Computed values

With MACE-MPA-0 (machine-learned potential), we obtain for In4GaB2N7 (space group Imm2) (remark: without LO-TO splitting) a maximum zone-center phonon frequency (no LO-TO splitting) of 908 cm^-1.
With PET-MAD-S 1.6 (machine-learned potential), we obtain for Al5 As2 N2 P1 (space group No. 44) (remark: without LO-TO splitting) a maximum zone-center phonon frequency (no LO-TO splitting) of 653 cm^-1.
Calculations on Pt1 Ta1 (space group No. 221) with PET-OMat-S (machine-learned potential) (remark: without LO-TO splitting) yield a maximum zone-center phonon frequency (no LO-TO splitting) of 50 cm^-1.
With optPBE-vdW, we obtain for Br2 La2 Sn1 (space group No. 166) (remark: without LO-TO splitting) a maximum zone-center phonon frequency (no LO-TO splitting) of 151 cm^-1.
With DFT (LDA), we obtain for Ba3GeO (space group Pm-3m) (remark: without LO-TO splitting) a maximum zone-center phonon frequency (no LO-TO splitting) of 216 cm^-1.
With DFT-PBEsol, we obtain for Ag1 Ir6 Ni1 (space group No. 123) (remark: without LO-TO splitting) a maximum zone-center phonon frequency (no LO-TO splitting) of 219 cm^-1.
With MACE-MPA-0 (machine-learned potential), we obtain for Fe3Mn2Ni5 (space group P3m1) (remark: without LO-TO splitting) a maximum zone-center phonon frequency (no LO-TO splitting) of 271 cm^-1.
With DFT-HSE06, we obtain for CuPtNiGa (space group P4/nmm) (remark: without LO-TO splitting) a maximum zone-center phonon frequency (no LO-TO splitting) of 237 cm^-1.
Calculations on Co1 La1 Pt1 Si2 (space group No. 129) with DFT-PBEsol (remark: without LO-TO splitting) yield a maximum zone-center phonon frequency (no LO-TO splitting) of 341 cm^-1.
With PET-MAD-S 1.6 (machine-learned potential), we obtain for ScB4N5 (space group Imm2) (remark: without LO-TO splitting) a maximum zone-center phonon frequency (no LO-TO splitting) of 1160 cm^-1.
Calculations on Au2 Ba2 Bi1 Lu1 Te6 (space group No. 12) with PET-OMat-S (machine-learned potential) (remark: without LO-TO splitting) yield a maximum zone-center phonon frequency (no LO-TO splitting) of 139 cm^-1.
Calculations on Cd2SnSTeSe (space group Cmcm) with PET-OMat-S (machine-learned potential) (remark: without LO-TO splitting) yield a maximum zone-center phonon frequency (no LO-TO splitting) of 171 cm^-1.